DFT results

[RPA@r2SCAN] NiPtF6 [R-3] (remark: doubtful: the cell and its end members may not have kept one structure): mixing enthalpy with respect to R-3c PtF3 and R-3c NiF3 = -293.5 meV/atom